Calculated properties

| Formula | Space group | System | Functional | Remark | Result | lab value |
|---|---|---|---|---|---|---|
| Fe1 Ni6 W1 | P4/mmm | external pressure of 5 GPa | DFT (PBEsol) | - | magnetic moment 0.57 Bohr magnetons per atom | - |
| Mo1 Nb8 | I4/mmm | - | DFT (PBEsol) | without LO-TO splitting | top zone-centre optical mode 205 cm⁻¹ | - |
| F30 O6 W7 | R$\bar{3}$ | - | r²SCAN+rVV10 | - | ΔH$_f$ -2.79 eV/atom | - |
| Al3 Mn1 Pb2 Y3 | P$\bar{6}$2m | - | MACE-MPA-0 (machine-learned potential) | - | cell volume per atom 22.7 A^3/atom | - |
| Br1 I2 | C2 | ε_[100] = +1%, uniaxial | MACE-MPA-0+D3(BJ) (machine-learned potential) | - | cell volume per atom 41.4 A^3/atom | - |
| NpAsS | P4/nmm | - | DFT (PBEsol) | - | calculated energy band gap 0.00 eV | - |
| Xe | P6$_3$/mmc | external pressure of 1.5 GPa | EV93 | - | electron band mass 0.38 m0 | - |
| Ga2SSeTe | Cm | - | HSE06 hybrid DFT | - | calculated E$_g$ (direct) 1.677 eV; VRH shear modulus G 18.90 GPa; isotropic Young's modulus in the Voigt–Reuss–Hill (VRH) scheme 46.22 GPa; Poisson's ratio (Voigt–Reuss–Hill average) 0.223; polycrystalline longitudinal sound velocity 3.367 km s⁻¹; speed of sound (shear waves, polycrystal) 2.011 km s⁻¹ | - |
| C$_5$H$_8$BrIN$_2$OSe | P$\bar{1}$ | - | HSE06+D3(BJ) | - | cell volume per atom 13.1 A^3/atom | - |
| Ag1 Co1 In1 Mg1 | P$\bar{4}$2m | - | DFT (PBEsol) | - | DOS within ~0.4 eV of E$_F$ 0.648 states/eV per atom; DOS spin polarization near E$_F$ -30.75 %; largest on-site spin moment 1.124 μ_B | - |
| Fe1 La2 Li1 O6 | R$\bar{3}$ | -2% isotropic strain within the (11$\bar{2}$0) plane | r²SCAN+rVV10 | not the ground state | magnetic moment 0.30 Bohr magnetons per atom | - |
| Lu3 Si2 Zn4 | P$\bar{6}$2m | - | HSEsol+SOC | - | cell volume per atom 17.5 A^3/atom | - |
| Co1 Fe4 Pd1 | P4/mmm | - | SevenNet-l3i5 (machine-learned potential) | doubtful: it relaxed to a cell whose proportions differ from the given one's by over 8% | compression modulus 245 GPa | - |
| Ag1 F4 Sb1 | Pmn2$_1$ | - | r2SCAN meta-GGA | - | calculated energy band gap 2.74 eV | - |
| As2 Ga7 P2 Sb3 | R3m | - | MACE-MPA-0 (machine-learned potential) | - | elastic constant C$_{44}$ 26.08 GPa; Poisson's ratio (Voigt–Reuss–Hill average) 0.281; Vickers hardness (empirical model) 4.278 GPa; polycrystalline longitudinal sound velocity 4.326 km s⁻¹; speed of sound (shear waves, polycrystal) 2.386 km s⁻¹; Debye temperature (elastic) 269.4 K | - |
| Hf1 S2 Se2 Ti1 | P2/m | at the lattice parameters of HfZrS$_2$Se$_2$ | r²SCAN+D3(BJ) | - | calculated energy band gap 0.49 eV | - |
| Ag2Zn5Al | Pbam | - | SevenNet-0 (machine-learned potential) | - | lowest q = 0 optical phonon frequency ν$_{opt}$ (minus sign if imaginary) 25.21 cm⁻¹ | - |
| Ag1 Mn3 Ti8 | P4/mmm | - | PET-OMat-S (machine-learned potential) | - | elastic constant C$_{44}$ 22.64 GPa; Poisson's ratio (Voigt–Reuss–Hill average) 0.369 | - |
| Li2 O7 Si3 | Pbcm | ε_[100] = +0.8%, uniaxial | DD-r²SCANH | - | calculated energy band gap 9.82 eV | - |
| Al1 La2 Mn1 O6 | P4/mmm | - | HSE06 hybrid DFT | doubtful: the run may have ended in a false, metastable or unconverged electronic or spin state | DOS within ~0.2 eV of E$_F$ 0.126 states/eV per atom; DOS spin polarization near E$_F$ 100 % | - |
| Cl1 Ga1 N1 | C2/m | - | MVS | - | electron band mass 0.63 m0 | - |
| Be1 Co2 Si1 | P4/mmm | - | HSE12s | - | cell volume per atom 9.1 A^3/atom | - |
| Al4 As8 Ga3 In1 | C2 | external pressure of 4.5 GPa | HSE06 hybrid DFT | - | cell parameter a 11.24 angstrom; b-axis length 11.26 angstrom; lattice parameter c 7.955 angstrom; mass density 4.803 g/cc; average nearest-neighbour interatomic distance 2.423 angstrom; shortest center-to-vertex distance in the Ga coordination polyhedron 2.411 angstrom | - |
| Ge1 Mn3 | Pm$\bar{3}$m | ε_[001] = +1.5%, uniaxial | r2SCAN meta-GGA | - | DOS within ~0.2 eV of E$_F$ 0.608 states/eV per atom; avg. Fermi velocity v$_F$ 2.766 10⁵ m/s; DOS spin polarization near E$_F$ -39.22 %; largest on-site spin moment 3.103 μ_B | unstrained Ge1 Mn3 (hexagonal, P63/mmc): ordered moment 2 μB (for Mn, neutron diffraction) |